Task: estimate the DFT (PBEsol) result for HfWC in P3m1.
Answer: density of states within about 0.2 eV of the Fermi level 0.362 states/eV per atom and mean Fermi velocity 2.247 10⁵ m/s

Q: What does r2SCAN meta-GGA give for a substitutional Hf impurity at the La site (Hf_La) in KLaTi2O6 in P4/mmm (1/4 substitution) (remark: doubtful: the cell's symmetry or starting geometry may have kept it from a lower structure)?
A: The substitution energy is 3.36 eV.

Task: estimate the DFT (PBEsol) result for Fe2CoO3 in I4/mmm (remark: doubtful).
Answer: net moment 1.83 μB per atom

Task: estimate the DFT-LDA result for the (110) surface plane of ordered K0.5Na0.5Au in P4/mmm (slab thickness = 8.0 Å).
Answer: density of states within about 0.2 eV of the Fermi level 0.141 states/eV per atom